Relaxed structures from a DFT study of these cases:
- bis(ethylcyclopentadienyl)ruthenium adsorbed on a full inhibitor layer of (dimethylamino)trimethylsilane (bound by SiMe3(NMe2) → SiC5H14N* + ½ H2; 2.0 per nm²) on bare Rh(111)
- the reaction Ru(EtCp)2 → C14H17Ru* + H* (by C-H scission; Ru(EtCp)2 = bis(ethylcyclopentadienyl)ruthenium) at a full inhibitor layer of (dimethylamino)trimethylsilane (bound by SiMe3(NMe2) → SiC5H14N* + ½ H2; 2.0 per nm²) on bare Rh(111)
- the reaction [C5H14NSi]* + Ru(EtCp)2 → EtCp* + [C5H14NSi]Ru(EtCp)* (Ru(EtCp)2 = bis(ethylcyclopentadienyl)ruthenium) at a full inhibitor layer of (dimethylamino)trimethylsilane (bound by SiMe3(NMe2) → SiC5H14N* + ½ H2; 2.0 per nm²) on bare Rh(111)
- bis(ethylcyclopentadienyl)ruthenium adsorbed on a full inhibitor layer of (dimethylamino)trimethylsilane (bound by SiMe3(NMe2) → SiC5H14N* + ½ H2; 2.0 per nm²), less one molecule per cell, on bare Rh(111)
- the reaction Ru(EtCp)2 → C14H17Ru* + H* (by C-H scission; Ru(EtCp)2 = bis(ethylcyclopentadienyl)ruthenium) at a full inhibitor layer of (dimethylamino)trimethylsilane (bound by SiMe3(NMe2) → SiC5H14N* + ½ H2; 2.0 per nm²), less one molecule per cell, on bare Rh(111)
- the reaction Ru(EtCp)2 → Ru(EtCp)* + EtCp* (Ru(EtCp)2 = bis(ethylcyclopentadienyl)ruthenium) at a full inhibitor layer of (dimethylamino)trimethylsilane (bound by SiMe3(NMe2) → SiC5H14N* + ½ H2; 2.0 per nm²), less one molecule per cell, on bare Rh(111)

They can include metastable forms and reference structures, such as a clean host or a free molecule. Learned potentials proposed many of the starting structures, and made any amorphous part.

A slab (C19H32NRh64RuSi, net moment 4.2 μB), relaxed in r2SCAN+rVV10 with the first 32 atoms held:
118
Lattice="10.7142 0 0 -5.3571 9.2788 0 0 0 27.5" pbc="T T F"
Rh 0 1.546 6
Rh 2.679 1.546 6
Rh 5.357 1.546 6
Rh 8.036 1.546 6
Rh -1.339 3.866 6
Rh 1.339 3.866 6
Rh 4.018 3.866 6
Rh 6.696 3.866 6
Rh -2.679 6.186 6
Rh 0 6.186 6
Rh 2.679 6.186 6
Rh 5.357 6.186 6
Rh -4.018 8.506 6
Rh -1.339 8.506 6
Rh 1.339 8.506 6
Rh 4.018 8.506 6
Rh 1.339 0.773 8.187
Rh 4.018 0.773 8.187
Rh 6.696 0.773 8.187
Rh 9.375 0.773 8.187
Rh 0 3.093 8.187
Rh 2.679 3.093 8.187
Rh 5.357 3.093 8.187
Rh 8.036 3.093 8.187
Rh -1.339 5.413 8.187
Rh 1.339 5.413 8.187
Rh 4.018 5.413 8.187
Rh 6.696 5.413 8.187
Rh -2.679 7.732 8.187
Rh 0 7.732 8.187
Rh 2.679 7.732 8.187
Rh 5.357 7.732 8.187
Rh 5.343 0 10.346
Rh 1.317 2.312 10.333
Rh 4.003 2.312 10.334
Rh -0.019 4.649 10.35
Rh 2.664 4.638 10.325
Rh 5.361 4.635 10.32
Rh -1.357 6.977 10.346
Rh 1.331 6.966 10.336
Rh 4.023 6.973 10.333
Rh 0.005 0.006 10.375
Rh 8.043 0.004 10.353
Rh -1.336 2.34 10.37
Rh 6.71 2.315 10.369
Rh -2.673 4.659 10.365
Rh 6.687 6.971 10.359
Rh -2.693 9.268 10.357
Rh 2.644 1.589 12.438
Rh 5.363 1.57 12.484
Rh 8.012 1.574 12.542
Rh 1.337 3.887 12.467
Rh 4.014 3.875 12.475
Rh 6.66 3.892 12.483
Rh -2.691 6.227 12.498
Rh 0.003 6.229 12.475
Rh 2.66 6.179 12.471
Rh 5.343 6.17 12.521
Rh 1.33 8.514 12.49
Rh 4.009 8.456 12.519
Rh -0.063 1.593 12.566
Rh -1.353 3.952 12.641
Rh -1.343 8.542 12.629
Rh -4.046 8.504 12.759
C 9.582 1.357 14.372
C 2.079 0.102 14.534
H 1.636 1.099 14.498
H 8.448 1.463 14.456
C 3.563 0.038 14.562
H 4.08 1.01 14.567
H 9.788 0.346 14.738
H 2.917 5.402 14.724
H -1.126 6.24 14.837
Ru 5.335 7.235 14.775
H 1.828 3.266 14.948
N -1.341 4.16 14.853
H 7.499 5.15 14.891
H 0.411 5.34 14.891
H 7.415 3.392 15.111
H 2.565 8.063 15.054
C -0.617 5.37 15.257
C 7.994 4.287 15.355
C 3.485 6.051 15.386
H 0.512 7.713 15.369
H 6.137 0.875 15.498
Si -0.569 2.677 15.526
H 4.619 3.58 15.633
C 3.301 7.454 15.558
C -3.797 8.517 15.616
C -1.452 8.436 15.684
C 1.238 3.031 15.843
C -0.048 8.247 16.148
C 4.555 5.622 16.216
C -2.589 7.943 16.239
H 1.71 2.183 16.346
H -4.419 9.06 16.329
C 6.019 0.297 16.421
H 8 4.439 16.442
H -0.611 5.477 16.353
H 1.293 3.884 16.524
C 4.911 4.201 16.488
H 5.986 4.091 16.614
C 4.217 7.889 16.558
H 7.013 0.121 16.836
C 5.017 6.769 16.932
H 4.292 8.896 16.937
H -0.031 7.626 17.048
H 5.455 0.901 17.135
H -2.609 7.262 17.085
H 8.418 2.081 17.277
C -1.253 2.404 17.264
H 3.143 3.879 17.72
H 5.809 6.769 17.665
H -0.656 1.64 17.771
C 4.22 3.729 17.774
H 4.405 2.668 17.947
H -1.172 3.311 17.872
H 4.594 4.285 18.636

A slab (C5H14NRh64Si, net moment 2 μB), relaxed in r2SCAN+rVV10 with the first 32 atoms held:
85
Lattice="10.7142 0 0 -5.3571 9.2788 0 0 0 25" pbc="T T F"
Rh 0 1.546 6
Rh 2.679 1.546 6
Rh 5.357 1.546 6
Rh 8.036 1.546 6
Rh -1.339 3.866 6
Rh 1.339 3.866 6
Rh 4.018 3.866 6
Rh 6.696 3.866 6
Rh -2.679 6.186 6
Rh 0 6.186 6
Rh 2.679 6.186 6
Rh 5.357 6.186 6
Rh -4.018 8.506 6
Rh -1.339 8.506 6
Rh 1.339 8.506 6
Rh 4.018 8.506 6
Rh 1.339 0.773 8.187
Rh 4.018 0.773 8.187
Rh 6.696 0.773 8.187
Rh 9.375 0.773 8.187
Rh 0 3.093 8.187
Rh 2.679 3.093 8.187
Rh 5.357 3.093 8.187
Rh 8.036 3.093 8.187
Rh -1.339 5.413 8.187
Rh 1.339 5.413 8.187
Rh 4.018 5.413 8.187
Rh 6.696 5.413 8.187
Rh -2.679 7.732 8.187
Rh 0 7.732 8.187
Rh 2.679 7.732 8.187
Rh 5.357 7.732 8.187
Rh 2.669 0.003 10.341
Rh 5.35 0.002 10.341
Rh 8.034 0.006 10.34
Rh 4.003 2.321 10.343
Rh 6.698 2.321 10.34
Rh 2.663 4.636 10.346
Rh 5.355 4.638 10.342
Rh -1.345 6.958 10.336
Rh 1.329 6.957 10.343
Rh 4.012 6.966 10.345
Rh 6.691 6.963 10.348
Rh -0.007 0.017 10.357
Rh -1.338 2.331 10.382
Rh 1.322 2.321 10.355
Rh -2.671 4.633 10.363
Rh -0.016 4.63 10.369
Rh 2.68 1.546 12.497
Rh 5.339 1.544 12.498
Rh 8.005 1.537 12.482
Rh 1.34 3.87 12.507
Rh 4.014 3.87 12.497
Rh 6.666 3.874 12.493
Rh -2.694 6.203 12.492
Rh -0.002 6.203 12.488
Rh 2.673 6.191 12.502
Rh 5.34 6.185 12.505
Rh -4.021 8.495 12.501
Rh -1.344 8.512 12.498
Rh 1.327 8.505 12.507
Rh 4.003 8.489 12.497
Rh -0.01 1.528 12.602
Rh -1.364 3.875 12.681
C -0.164 1.224 14.655
H 1.633 4.365 14.664
H 7.085 3.98 14.812
H 9.663 0.618 14.886
N -1.507 3.909 14.875
H 0.71 0.647 14.987
H 7.768 2.351 15.036
H -0.438 5.736 15.046
H -2.205 5.904 15
C 7.885 3.404 15.305
C -1.377 5.292 15.383
Si -0.195 2.83 15.557
C 1.413 3.772 15.57
H 2.242 3.07 15.694
H 7.761 3.519 16.389
H 1.44 4.479 16.405
H -1.417 5.307 16.481
C -0.631 2.524 17.361
H 9.222 1.865 17.481
H 0.224 2.027 17.829
H -0.817 3.44 17.927

A slab (C19H32NRh64RuSi, net moment 5.4 μB), relaxed in r2SCAN+rVV10 with the first 32 atoms held:
118
Lattice="10.7142 0 0 -5.3571 9.2788 0 0 0 27.5" pbc="T T F"
Rh 0 1.546 6
Rh 2.679 1.546 6
Rh 5.357 1.546 6
Rh 8.036 1.546 6
Rh -1.339 3.866 6
Rh 1.339 3.866 6
Rh 4.018 3.866 6
Rh 6.696 3.866 6
Rh -2.679 6.186 6
Rh 0 6.186 6
Rh 2.679 6.186 6
Rh 5.357 6.186 6
Rh -4.018 8.506 6
Rh -1.339 8.506 6
Rh 1.339 8.506 6
Rh 4.018 8.506 6
Rh 1.339 0.773 8.187
Rh 4.018 0.773 8.187
Rh 6.696 0.773 8.187
Rh 9.375 0.773 8.187
Rh 0 3.093 8.187
Rh 2.679 3.093 8.187
Rh 5.357 3.093 8.187
Rh 8.036 3.093 8.187
Rh -1.339 5.413 8.187
Rh 1.339 5.413 8.187
Rh 4.018 5.413 8.187
Rh 6.696 5.413 8.187
Rh -2.679 7.732 8.187
Rh 0 7.732 8.187
Rh 2.679 7.732 8.187
Rh 5.357 7.732 8.187
Rh 8.02 0.001 10.336
Rh 1.325 2.316 10.348
Rh 4.012 2.315 10.331
Rh 6.698 2.318 10.32
Rh 5.355 4.648 10.334
Rh 2.659 4.651 10.341
Rh 4.014 6.972 10.34
Rh -0.001 0.005 10.359
Rh -1.324 2.316 10.366
Rh -2.659 4.642 10.368
Rh -0.019 4.639 10.385
Rh -4.019 6.967 10.352
Rh -1.334 6.962 10.355
Rh 1.325 6.971 10.353
Rh -2.667 9.277 10.354
Rh -0.013 9.27 10.352
Rh 8.037 1.54 12.433
Rh 2.668 1.561 12.474
Rh 5.34 1.596 12.465
Rh 1.345 3.864 12.49
Rh 4.013 3.88 12.477
Rh 6.664 3.885 12.461
Rh -2.696 6.165 12.495
Rh 2.687 6.17 12.49
Rh 5.346 6.199 12.536
Rh -4.04 8.466 12.541
Rh 4.022 8.496 12.522
Rh 0.022 1.526 12.643
Rh 0.006 6.196 12.554
Rh 1.346 8.551 12.623
Rh -1.358 3.833 12.675
Rh -1.387 8.53 12.662
H 8.243 1.518 14.581
C 0.121 6.854 14.556
C -1.127 7.624 14.633
C 1.202 7.851 14.615
C 0.623 9.158 14.619
C 0.124 1.134 14.676
H 7.052 2.853 14.698
H 1.631 4.265 14.733
Ru 5.221 7.817 14.676
C -0.844 9.027 14.686
H 1.117 0.773 14.95
H 3.486 1.637 14.878
N -1.641 3.441 14.923
H -2.802 5.167 14.941
H 10.03 0.405 15.013
H 6.474 0.744 15.027
H 5.607 4.937 15.043
H -2.071 7.223 14.97
H 2.194 7.641 14.982
C 7.994 2.458 15.102
H 0.247 5.927 15.098
C 3.654 0.714 15.456
H 3.162 5.92 15.458
H 2.683 0.232 15.589
Si -0.16 2.692 15.629
C -2.1 4.654 15.606
C 5.39 5.846 15.586
C 1.334 3.803 15.687
H -1.276 5.322 15.836
C 4.075 6.376 15.81
H 2.179 3.185 16.008
H 7.844 2.226 16.168
C 6.316 6.68 16.282
H 1.211 4.592 16.436
H -3.334 6.558 16.372
H 8.097 4.405 16.541
C 4.207 7.554 16.605
H 5.147 1.669 16.728
C 4.236 1.073 16.826
C 5.607 7.734 16.896
H 3.394 8.174 16.958
H 0.8 0.475 17.315
H 4.48 0.173 17.399
H 3.521 1.661 17.407
C -0.593 2.482 17.462
H 9.495 1.616 17.683
H -1.114 3.371 17.829
H -3.386 8.551 17.795
C -4.458 8.764 17.762
H 0.318 2.39 18.058
C -5.025 8.782 19.18
H 4.625 9.02 19.178
H 5.812 7.81 19.662
H 0.842 0.254 19.787

A slab (C19H32NRh64RuSi, net moment 5.4 μB), relaxed in r2SCAN+rVV10 with the first 32 atoms held:
118
Lattice="10.7142 0 0 -5.3571 9.2788 0 0 0 27.5" pbc="T T F"
Rh 0 1.546 6
Rh 2.679 1.546 6
Rh 5.357 1.546 6
Rh 8.036 1.546 6
Rh -1.339 3.866 6
Rh 1.339 3.866 6
Rh 4.018 3.866 6
Rh 6.696 3.866 6
Rh -2.679 6.186 6
Rh 0 6.186 6
Rh 2.679 6.186 6
Rh 5.357 6.186 6
Rh -4.018 8.506 6
Rh -1.339 8.506 6
Rh 1.339 8.506 6
Rh 4.018 8.506 6
Rh 1.339 0.773 8.187
Rh 4.018 0.773 8.187
Rh 6.696 0.773 8.187
Rh 9.375 0.773 8.187
Rh 0 3.093 8.187
Rh 2.679 3.093 8.187
Rh 5.357 3.093 8.187
Rh 8.036 3.093 8.187
Rh -1.339 5.413 8.187
Rh 1.339 5.413 8.187
Rh 4.018 5.413 8.187
Rh 6.696 5.413 8.187
Rh -2.679 7.732 8.187
Rh 0 7.732 8.187
Rh 2.679 7.732 8.187
Rh 5.357 7.732 8.187
Rh 1.321 2.319 10.332
Rh 4.002 2.316 10.331
Rh 2.661 4.648 10.346
Rh 5.355 4.635 10.311
Rh -4.022 6.978 10.344
Rh -1.345 6.976 10.345
Rh 4.001 6.958 10.337
Rh -0.006 9.266 10.348
Rh 0.008 0.005 10.368
Rh -1.334 2.341 10.367
Rh 6.712 2.311 10.357
Rh -2.672 4.662 10.359
Rh -0.015 4.651 10.366
Rh 1.339 6.956 10.358
Rh -2.684 9.271 10.353
Rh 2.689 9.272 10.351
Rh 2.653 1.593 12.437
Rh 5.368 6.188 12.446
Rh 5.36 1.561 12.477
Rh 8.014 1.564 12.523
Rh 1.322 3.862 12.492
Rh 4.031 3.855 12.463
Rh 6.665 3.886 12.468
Rh -2.692 6.234 12.496
Rh -0.03 6.244 12.506
Rh 1.325 8.528 12.491
Rh 4.021 8.465 12.485
Rh -0.06 1.595 12.562
Rh -1.397 3.947 12.663
Rh 2.723 6.178 12.739
Rh -4.023 8.529 12.739
Rh -1.35 8.546 12.663
H 1.29 5.414 13.469
C 9.633 1.347 14.377
H 8.497 1.364 14.438
H 1.615 1.145 14.486
C 2.007 0.127 14.59
H 4.046 0.938 14.578
C 3.423 6.352 14.588
C -1.868 9.266 14.614
Ru 5.407 7.318 14.701
H 9.89 0.35 14.75
H 7.259 3.027 14.91
N -1.592 4.066 14.895
H 7.144 4.805 14.893
H 1.686 3.528 14.97
H 4.649 4.513 14.992
H -1.685 6.16 14.981
H 2.729 8.414 15.13
H -0.057 5.485 15.174
C 7.704 3.949 15.295
C 4.351 5.506 15.309
C -1.107 5.346 15.422
C 3.346 7.563 15.377
H 0.389 7.668 15.455
Si -0.636 2.689 15.553
H 6.058 0.815 15.687
C -3.901 8.646 15.733
C -1.565 8.437 15.783
C 1.134 3.203 15.859
C -0.17 8.182 16.248
H 1.681 2.365 16.303
H 7.615 3.957 16.387
C -2.725 8.077 16.399
H -4.592 9.189 16.38
H -1.234 5.388 16.515
C 4.771 6.148 16.526
C 5.921 0.205 16.586
H 1.148 4.02 16.587
C 4.138 7.419 16.551
H 1.552 9.271 17.001
H 5.263 3.468 17.104
H -0.181 7.525 17.123
H 5.361 0.793 17.317
H 8.413 1.864 17.259
C -1.292 2.279 17.273
H 6.663 5.545 17.308
H -2.772 7.482 17.306
H 4.266 8.166 17.322
C 5.613 5.553 17.611
H -0.631 1.537 17.732
H -1.291 3.152 17.934
C 5.178 4.131 17.967
H 4.136 4.111 18.294
H 5.555 6.199 18.491
H 5.798 3.722 18.766

A slab (C19H32NRh64RuSi, net moment 5.2 μB), relaxed in r2SCAN+rVV10 with the first 32 atoms held:
118
Lattice="10.7142 0 0 -5.3571 9.2788 0 0 0 27.5" pbc="T T F"
Rh 0 1.546 6
Rh 2.679 1.546 6
Rh 5.357 1.546 6
Rh 8.036 1.546 6
Rh -1.339 3.866 6
Rh 1.339 3.866 6
Rh 4.018 3.866 6
Rh 6.696 3.866 6
Rh -2.679 6.186 6
Rh 0 6.186 6
Rh 2.679 6.186 6
Rh 5.357 6.186 6
Rh -4.018 8.506 6
Rh -1.339 8.506 6
Rh 1.339 8.506 6
Rh 4.018 8.506 6
Rh 1.339 0.773 8.187
Rh 4.018 0.773 8.187
Rh 6.696 0.773 8.187
Rh 9.375 0.773 8.187
Rh 0 3.093 8.187
Rh 2.679 3.093 8.187
Rh 5.357 3.093 8.187
Rh 8.036 3.093 8.187
Rh -1.339 5.413 8.187
Rh 1.339 5.413 8.187
Rh 4.018 5.413 8.187
Rh 6.696 5.413 8.187
Rh -2.679 7.732 8.187
Rh 0 7.732 8.187
Rh 2.679 7.732 8.187
Rh 5.357 7.732 8.187
Rh 1.322 2.318 10.34
Rh 4.006 2.315 10.329
Rh 2.663 4.648 10.339
Rh 5.357 4.633 10.308
Rh -4.022 6.976 10.344
Rh 4.002 6.96 10.328
Rh 2.687 9.277 10.346
Rh 0.004 0.004 10.368
Rh -1.334 2.341 10.369
Rh 6.711 2.312 10.362
Rh -2.672 4.66 10.362
Rh -0.014 4.651 10.355
Rh -1.344 6.98 10.357
Rh 1.337 6.962 10.354
Rh -2.685 9.27 10.358
Rh -0.01 9.268 10.354
Rh 2.651 1.588 12.443
Rh 5.349 1.576 12.481
Rh 8.013 1.575 12.536
Rh 1.33 3.884 12.474
Rh 4.017 3.862 12.462
Rh 6.661 3.884 12.472
Rh -2.704 6.226 12.492
Rh 0.008 6.198 12.498
Rh 5.363 6.177 12.45
Rh 1.348 8.535 12.5
Rh 4.01 8.461 12.478
Rh -0.059 1.592 12.569
Rh -1.372 3.953 12.652
Rh 2.683 6.155 12.671
Rh -4.06 8.507 12.748
Rh -1.403 8.568 12.732
H 0.025 7.778 13.483
C 9.58 1.371 14.369
H 8.444 1.473 14.442
H 1.412 0.998 14.57
C 3.253 6.297 14.553
C 1.861 0.012 14.669
H 3.841 0.949 14.65
Ru 5.279 7.252 14.704
C -2.011 9.245 14.683
H 9.776 0.363 14.75
H 1.767 3.375 14.935
N -1.439 4.144 14.881
H 7.374 5.074 14.927
H -1.32 6.234 14.935
H 4.472 4.459 15.013
H 0.258 5.406 14.964
H 2.598 8.389 15.041
H 7.329 3.305 15.094
C -0.773 5.376 15.326
C 4.167 5.461 15.301
C 3.196 7.531 15.316
C 7.883 4.207 15.369
H 5.963 0.806 15.506
Si -0.598 2.692 15.537
H 0.337 7.654 15.647
C 1.204 3.096 15.834
C -1.653 8.415 15.84
C -3.998 8.472 15.788
H 1.706 2.238 16.29
C -0.253 8.267 16.339
H -0.775 5.446 16.425
C -2.786 7.939 16.427
C 5.817 0.336 16.485
H 1.268 3.926 16.544
H 7.877 4.323 16.46
C 4.575 6.114 16.512
C 3.96 7.396 16.507
H -4.682 8.978 16.472
H 6.8 0.199 16.94
H 5.242 1.024 17.111
H 8.392 2.019 17.248
C -1.274 2.324 17.258
H 6.04 4.771 17.256
H -2.794 7.309 17.311
H -0.265 7.743 17.299
H 4.082 8.155 17.269
C 5.316 5.49 17.644
H -0.692 1.503 17.689
H -1.171 3.176 17.937
H 3.795 3.997 18.059
H 5.877 6.254 18.19
C 4.35 4.772 18.593
H 3.625 5.472 19.012
H 4.889 4.302 19.417

A slab (C5H14NRh64Si, net moment 2.5 μB), relaxed in r2SCAN+rVV10 with the first 32 atoms held:
85
Lattice="10.7142 0 0 -5.3571 9.2788 0 0 0 25" pbc="T T F"
Rh 0 1.546 6
Rh 2.679 1.546 6
Rh 5.357 1.546 6
Rh 8.036 1.546 6
Rh -1.339 3.866 6
Rh 1.339 3.866 6
Rh 4.018 3.866 6
Rh 6.696 3.866 6
Rh -2.679 6.186 6
Rh 0 6.186 6
Rh 2.679 6.186 6
Rh 5.357 6.186 6
Rh -4.018 8.506 6
Rh -1.339 8.506 6
Rh 1.339 8.506 6
Rh 4.018 8.506 6
Rh 1.339 0.773 8.187
Rh 4.018 0.773 8.187
Rh 6.696 0.773 8.187
Rh 9.375 0.773 8.187
Rh 0 3.093 8.187
Rh 2.679 3.093 8.187
Rh 5.357 3.093 8.187
Rh 8.036 3.093 8.187
Rh -1.339 5.413 8.187
Rh 1.339 5.413 8.187
Rh 4.018 5.413 8.187
Rh 6.696 5.413 8.187
Rh -2.679 7.732 8.187
Rh 0 7.732 8.187
Rh 2.679 7.732 8.187
Rh 5.357 7.732 8.187
Rh -0.007 0.011 10.345
Rh 2.668 0.002 10.343
Rh 5.351 0.001 10.343
Rh 1.324 2.317 10.349
Rh 4.011 2.318 10.344
Rh 2.666 4.636 10.34
Rh 5.358 4.638 10.339
Rh -1.345 6.958 10.34
Rh 1.331 6.959 10.345
Rh 6.692 6.959 10.344
Rh 2.674 9.278 10.335
Rh -1.34 2.331 10.363
Rh 6.707 2.315 10.363
Rh -2.669 4.635 10.369
Rh -0.016 4.634 10.362
Rh 4.012 6.974 10.358
Rh 2.664 1.542 12.496
Rh 5.333 1.547 12.502
Rh 7.992 1.552 12.518
Rh 1.349 3.868 12.485
Rh 4.007 3.867 12.501
Rh 6.661 3.878 12.494
Rh -2.695 6.207 12.495
Rh -0.003 6.201 12.489
Rh 2.671 6.177 12.502
Rh 5.345 6.18 12.501
Rh -4.008 8.496 12.502
Rh -1.35 8.515 12.504
Rh 1.311 8.49 12.499
Rh 4.02 8.466 12.514
Rh -0.025 1.548 12.557
Rh -1.343 3.909 12.668
C 9.447 1.036 14.208
H 8.318 1.239 14.35
H 9.567 0.011 14.621
H 1.758 2.985 14.901
N -1.326 3.906 14.887
H 0.495 4.992 15.05
H 7.591 5.014 14.981
H 7.366 3.259 15.059
H -0.977 5.981 15.085
Si -0.618 2.308 15.418
C 8.003 4.084 15.387
C -0.53 5.038 15.419
H 1.638 1.424 15.69
C 1.221 2.437 15.682
H 7.991 4.139 16.482
H -0.525 5.024 16.518
H 1.435 2.902 16.649
H 8.302 1.699 17.074
C 9.375 1.899 17.103
H 9.868 0.996 17.475
H -1.157 2.69 17.836

A slab (C19H32NRh64RuSi, net moment 4.2 μB), relaxed in r2SCAN+rVV10 with the first 32 atoms held:
118
Lattice="10.7142 0 0 -5.3571 9.2788 0 0 0 27.5" pbc="T T F"
Rh 0 1.546 6
Rh 2.679 1.546 6
Rh 5.357 1.546 6
Rh 8.036 1.546 6
Rh -1.339 3.866 6
Rh 1.339 3.866 6
Rh 4.018 3.866 6
Rh 6.696 3.866 6
Rh -2.679 6.186 6
Rh 0 6.186 6
Rh 2.679 6.186 6
Rh 5.357 6.186 6
Rh -4.018 8.506 6
Rh -1.339 8.506 6
Rh 1.339 8.506 6
Rh 4.018 8.506 6
Rh 1.339 0.773 8.187
Rh 4.018 0.773 8.187
Rh 6.696 0.773 8.187
Rh 9.375 0.773 8.187
Rh 0 3.093 8.187
Rh 2.679 3.093 8.187
Rh 5.357 3.093 8.187
Rh 8.036 3.093 8.187
Rh -1.339 5.413 8.187
Rh 1.339 5.413 8.187
Rh 4.018 5.413 8.187
Rh 6.696 5.413 8.187
Rh -2.679 7.732 8.187
Rh 0 7.732 8.187
Rh 2.679 7.732 8.187
Rh 5.357 7.732 8.187
Rh 2.67 0.006 10.323
Rh 1.322 2.324 10.342
Rh 4.018 2.317 10.35
Rh -0.004 4.648 10.326
Rh 2.684 4.646 10.344
Rh -1.346 6.965 10.342
Rh 6.687 6.96 10.341
Rh -0.01 0.019 10.354
Rh 5.365 0.01 10.366
Rh 8.029 0.009 10.352
Rh 6.698 2.314 10.362
Rh 9.376 2.313 10.363
Rh 5.373 4.621 10.362
Rh 8.022 4.619 10.355
Rh 1.339 6.986 10.354
Rh 4.02 6.964 10.352
Rh 8.077 1.536 12.535
Rh 2.631 1.566 12.459
Rh -1.317 3.891 12.462
Rh 1.334 3.889 12.481
Rh 3.978 3.901 12.486
Rh -2.703 6.174 12.49
Rh 0.007 6.211 12.483
Rh 2.667 6.203 12.509
Rh 5.361 6.171 12.511
Rh -4.033 8.486 12.482
Rh -1.381 8.47 12.474
Rh 4.03 8.477 12.489
Rh 5.236 1.551 12.628
Rh 1.35 8.545 12.642
Rh 0.024 1.553 12.683
Rh 6.71 3.826 12.682
H -1.521 3.822 14.466
H -1.888 9.036 14.48
C 6.743 0.336 14.567
C 7.612 1.544 14.581
C 6.761 2.764 14.619
C 5.365 0.823 14.682
C 0.198 1.116 14.728
C 5.384 2.259 14.662
H 1.161 0.574 14.819
H 10.16 0.356 14.987
H 8.628 1.508 15.019
H 4.572 2.879 15.02
H -0.292 4.971 15.074
H 1.712 8.73 15.114
H 7.044 3.681 15.19
H 1.796 4.246 15.169
H -0.205 7.323 15.183
C -1.194 4.409 15.34
C -1.125 9.275 15.255
H 2.672 2.754 15.353
H -1.992 5.119 15.575
C 1.935 3.395 15.844
C -0.719 7.961 15.909
H 3.673 0.624 15.962
Si 0.422 2.331 16.106
H -1.611 7.428 16.245
N -0.976 3.478 16.458
Ru 7.826 2.426 16.816
H 2.366 3.758 16.782
H -0.06 8.1 16.77
H 2.248 8.299 17.13
H 5.403 0.849 17.233
H 0.296 4.882 17.435
H 1.62 0.739 17.507
C -0.625 4.319 17.629
C 0.727 1.348 17.677
C 6.174 1.389 17.753
H 5.357 3.466 17.815
H -1.429 5.035 17.805
H -0.094 0.663 17.893
C 6.147 2.776 18.072
C 2.496 8.701 18.116
C 7.429 0.852 18.2
H 3.582 8.634 18.214
H -0.493 3.71 18.519
H 0.918 1.96 18.562
C 7.353 3.108 18.772
C 8.143 1.914 18.855
H 2.139 6.809 19.121
H 0.736 7.886 19.099
H 7.604 4.076 19.178
C 1.823 7.851 19.198
H 9.107 1.811 19.33
H 2.077 8.214 20.195

A slab (C19H32NRh64RuSi, net moment 2.3 μB), relaxed in r2SCAN+rVV10 with the first 32 atoms held:
118
Lattice="10.7142 0 0 -5.3571 9.2788 0 0 0 27.5" pbc="T T F"
Rh 0 1.546 6
Rh 2.679 1.546 6
Rh 5.357 1.546 6
Rh 8.036 1.546 6
Rh -1.339 3.866 6
Rh 1.339 3.866 6
Rh 4.018 3.866 6
Rh 6.696 3.866 6
Rh -2.679 6.186 6
Rh 0 6.186 6
Rh 2.679 6.186 6
Rh 5.357 6.186 6
Rh -4.018 8.506 6
Rh -1.339 8.506 6
Rh 1.339 8.506 6
Rh 4.018 8.506 6
Rh 1.339 0.773 8.187
Rh 4.018 0.773 8.187
Rh 6.696 0.773 8.187
Rh 9.375 0.773 8.187
Rh 0 3.093 8.187
Rh 2.679 3.093 8.187
Rh 5.357 3.093 8.187
Rh 8.036 3.093 8.187
Rh -1.339 5.413 8.187
Rh 1.339 5.413 8.187
Rh 4.018 5.413 8.187
Rh 6.696 5.413 8.187
Rh -2.679 7.732 8.187
Rh 0 7.732 8.187
Rh 2.679 7.732 8.187
Rh 5.357 7.732 8.187
Rh 2.668 0.002 10.34
Rh 5.35 0.001 10.34
Rh 8.035 0.003 10.339
Rh 4.005 2.32 10.34
Rh 6.697 2.321 10.335
Rh 2.666 4.639 10.344
Rh 5.354 4.643 10.347
Rh -1.346 6.959 10.335
Rh 1.332 6.957 10.342
Rh 4.019 6.964 10.348
Rh -0.007 0.014 10.355
Rh -1.338 2.33 10.377
Rh 1.322 2.322 10.353
Rh -2.672 4.634 10.362
Rh -0.018 4.63 10.369
Rh 6.688 6.96 10.357
Rh 2.684 1.548 12.494
Rh 5.341 1.542 12.5
Rh 8.006 1.535 12.478
Rh 1.34 3.869 12.502
Rh 4.01 3.856 12.488
Rh 6.672 3.86 12.482
Rh -2.68 6.2 12.488
Rh -0.006 6.204 12.489
Rh 2.661 6.194 12.495
Rh -4.013 8.505 12.498
Rh -1.342 8.512 12.502
Rh 1.323 8.508 12.509
Rh 3.997 8.505 12.493
Rh -0.003 1.534 12.592
Rh 5.347 6.192 12.555
Rh -1.364 3.87 12.678
C -0.072 1.258 14.647
H 1.588 4.414 14.607
H 5.507 5.468 14.565
H 7.068 3.81 14.842
H 9.795 0.605 14.891
N -1.525 3.858 14.887
H 0.837 0.722 14.95
H 7.842 2.218 14.971
H -2.314 5.81 14.964
H 2.93 6.11 15.04
H -0.553 5.726 15.116
C 5.156 6.338 15.137
C 7.904 3.26 15.3
C -1.486 5.239 15.404
C 3.787 6.629 15.448
C 1.403 3.858 15.544
Si -0.159 2.849 15.553
H 2.269 3.206 15.693
H 1.045 7.343 15.728
C 5.976 7.227 15.907
H -3.66 7.276 15.887
H 7.776 0.056 16.231
H 1.397 4.608 16.34
H 7.783 3.308 16.389
C 3.751 7.708 16.383
H -1.592 5.257 16.499
C 5.11 8.06 16.674
C 1.25 7.622 16.766
C 2.533 8.437 16.855
H 0.396 8.198 17.125
H 5.046 3.078 17.168
Ru 4.81 5.992 17.269
H 5.417 8.855 17.338
C -0.551 2.555 17.376
H 1.329 6.709 17.363
H 9.337 1.857 17.528
H 0.336 2.12 17.847
H -0.777 3.478 17.918
C 4.967 3.895 17.871
H 2.697 8.789 17.878
H 2.757 4.097 18.161
H 7.102 4.462 18.237
C 3.754 4.44 18.39
C 6.054 4.634 18.432
H -3.244 7.488 18.541
C 4.096 5.515 19.266
C 5.524 5.645 19.298
H -2.414 6.181 19.387
C -3.083 7.034 19.521
H 3.401 6.129 19.82
C 6.304 6.607 20.137
H -2.571 7.755 20.159
H 5.682 7.487 20.325
H 6.49 6.15 21.117
